Compound  Space group  System  Theory  Result  experiment
CuBe  Pm-3m  -  r²SCAN  bulk modulus K 156 GPa  -
Cd2AuInSe4  I-4  -  r2SCAN+rVV10  theoretical bandgap 0.1 eV  -
CrMoO4  Pnc2  -  r²SCAN  net magnetic moment μ 0.7 μ_B/atom  -
KZnAs  P63/mmc  start: r²SCAN  G₀W₀@r2SCAN  lowest direct Eg^QP (G0W0 from r2SCAN) 1.49 eV; ΔEg (direct minus fundamental, G0W0 from r²SCAN) 0.00 eV  -
TiVP  Pnma  -  r²SCAN  theoretical bandgap 0.0 eV  -
CsS2Tb  R-3m  -  GGA-PBE  volume per atom 30 A^3/atom  -
Li6TiI8  Fm-3m  -  r²SCAN  volume per atom 29 A^3/atom  -
CdFe2Se4  I-4  -  r²SCAN  ρ 4.98 g/cm³; cohesive energy (E_coh) 3.39 eV per atom  -
Cs3GaTe3  P-62m  -  HSE  theoretical Eg^dir 2.83 eV  -
CaGdAgS3  C2/m  -  r2SCAN+rVV10  bulk modulus (K) 68 GPa; shear modulus of elasticity 30 GPa; Young modulus 79 GPa  -
BGa3O6  P63/m  -  r²SCAN  volume per atom 10 A^3/atom  -
CeOsIr  Imma  -  r²SCAN  formation energy from the elements -0.5 eV per atom  -
ordered Cs0.8Rb0.2Au  P4/m  -  DD-r2SCANH with spin-orbit coupling  energy by which the lowest direct gap exceeds the band gap with the DD-r2SCANH functional 0.33 eV  -
HfF4 (hafnium tetrafluoride)  Pnma  -  r²SCAN  formation energy from the elements -4.0 eV per atom  HfF4 (C2/c): formation enthalpy = -1930 kJ/mol (298 K, fluorine bomb calorimetry)
CoMn2  Pnma  -  r²SCAN  net magnetic moment μ 0.0 μ_B/atom  -
MnCrF5  C2/c  -  r²SCAN  ρ 3.73 g/cm³; formation energy ΔEcp relative to the most competing phases 13 meV per atom; cohesive energy (E_coh) 4.59 eV per atom  MnCrF5 (orthorhombic): density = 3.73 g/cm³ (X-ray density)